{"formula": "the aqueous cleavage of the Ge-O bond of Ge(OGeH3)2(OH)-OGeH3 (a cluster model of GeO2) by OH⁻", "case": "3 further explicit waters, etchant at 1 mol/L, associative path", "xc": "LC-ωPBE-D3(BJ)/SMD//B3LYP-D4", "remark": "this method missed its lab check; the change with temperature is unreliable", "log10 of the Eyring rate constant per bond (s⁻¹) at 80 °C and 1 M etchant": 4.3}
{"formula": "Ni(CH3CH(CH2)NC(CH3)NCH(CH3)CH3)(iPr-amd) adsorbed on Ni/Si-terminated NiSi(010) (axes b < a < c)", "case": "iPr-amd: N,N'-diisopropylacetamidinate", "xc": "rev-vdW-DF2", "remark": "the surface itself rearranges; some starts fell apart, so it may be short-lived", "Bader net charge Q_ads [e]": -1.89, "work function shift on adsorption at 1 adsorbate per 1.73 nm² [eV]": -1.50, "highest harmonic vibrational frequency of the adsorbate [cm^-1]": 3137}
{"formula": "HF-adsorbed anatase TiO₂(001) (3.1 HF/nm², initially bare)", "case": "1.28 nm^2 surface supercell", "xc": "r2SCAN+rVV10", "remark": "a rebuilt layer, which a real surface needn't reach; the starting surface has a lower form", "Q_Bader (mean, before modification) of surface Ti that ends up bonded to 1 added F [e]": 2.29, "mean net atomic charge (Bader) after modification, surface Ti with 1 added F neighbours [e]": 2.35, "average initial length of the Ti–O back bonds left unbroken by the modification, for surface Ti atoms that bond to 1 added F [Å]": 1.908, "mean bond distance from surface Ti carrying 1 added F to its back-bonded O neighbors, intact bonds, after modification [Å]": 1.924}
{"formula": "gas-phase reaction of Rh(C₂H₄)₂(acac) with SiH₂Cl₂ to give RhH(SiHCl₂)(C₂H₄)₂(acac)", "case": "acac: acetylacetonate", "xc": "ωB97X-D3(BJ)", "remark": "a species has a lower, rearranged form", "product Si-H distance for the bond that was broken [Å]": 2.47, "Mayer bond index for the cleaved Si-H bond in the product": 0.06, "r(Rh–Si) for the bond formed in the product [Å]": 2.27, "product Mayer bond order for the newly created Rh–Si bond": 0.97, "r(Rh–H) for the bond formed in the product [Å]": 1.53, "product Mayer bond order for the newly created Rh–H bond": 0.81}